With TASK, we obtain for PdCuSe4 in P2/m a computed electronic band gap of 0.00 eV.
With r²SCAN, we obtain for nickel tin antimonide (Ni₆SnSb) in No. 187 (SL with (m, n) = (1, 1)) a density ρ of 9.796 g cm⁻³, a mean distance to the closest neighbouring atom of 2.552 Å, a lattice parameter a of 5.237 Å, a unit-cell edge length c of 4.230 Å, an avg. distance from Sn to its 12 NNs of 2.626 Å and an avg. distance from Sb to its 12 NNs of 2.622 Å.
With HSE06+D3, we obtain for a 2D form of scandium sesquiselenide (Sc₂Se₃) (bilayer, parallel stacking, Se over Se) a lattice parameter a of 3.859 Å, a mean distance to the closest neighbouring atom of 2.646 Å, a height difference Δz between the highest and lowest atoms of 16.17 Å and a centre-to-centre interlayer spacing of 9.948 Å.
With r²SCAN, we obtain for rutile germanium(IV) oxide (remark: doubtful: two programs disagree under PBEsol) a computed electronic band gap of 2.40 eV. Experimentally, GeO2 (P42/mnm) has a band gap of 4.68 eV (rutile).
Calculations on Ni2MnFe in Pmmm (3 + 3 superlattice) with PET-OMat-S (machine-learned potential) (remark: doubtful: it relaxed to a cell whose proportions differ from the given one's by over 8%) yield a formation energy of -0.04 eV/atom.
Calculations on the Nb-W-Fe-Co compound NbWFe₂Co₈ in No. 115 (SL with (m, n) = (2, 2)) with HSE yield a net spin moment of 1.60 μB/atom.
Calculations on delafossite silver indium oxide in No. 166 with GGA-PBEsol yield a formation energy of -1.11 eV/atom.
Calculations on the Hf-Sc-Cu-Au compound Hf₂Sc₄CuAu in No. 47 (SL with (m, n) = (1, 1)) with HSE yield a computed electronic band gap of 0.00 eV.